G0W0@r²SCAN run on cubic perovskite barium zirconium oxide finished: calculated E_g (G0W0) = 5.15 eV [expt.: band gap = 5.33 eV (cubic perovskite)]